According to PBEsol on HSE06 geometries, a regular C-C bond with added O (charge +2; 0.9 Å into the 4H-SiC from the interface at the Si face (0001) of 4H-SiC; nearest its centre are C at 1.1 Å, C at 1.1 Å and H at 1.7 Å) in a stack of SiO2 on the polar faces of 4H-SiC (model 4) (remark: atoms' shifts narrowly missed their lab check; one small model of the interface; atoms move off their sites; the passivant doesn't stay bonded at the defect; a bond of the stack has broken; the named bond stays whole, and another breaks) has a defect-induced chemical shift of the carbon 1s binding energy (initial state, one atom, lower-valued of 2 environments at 1.1 Å from the defect centre) of 1.02 eV, a defect-induced C 1s core-level binding energy shift (initial-state approximation, single atom at 1.1 Å from the defect centre, higher-valued of 2 groups there) of 1.57 eV, a defect-induced initial-state C 1s CLS of a single atom at 2.2 Å from the centre of the defect of 0.92 eV, a defect-induced initial-state C 1s CLS of a single atom at 2.3 Å from the centre of the defect of 1.35 eV, a change in Si 2p binding energy on introducing the defect (initial-state model, 2-atom average for the lower-valued of 2 kinds of site 2.8 Å from the defect centre) of 1.65 eV and a defect-induced Si 2p core-level binding energy shift (initial-state approximation, single atom at 2.8 Å from the defect centre, higher-valued of 2 groups there) of 1.73 eV.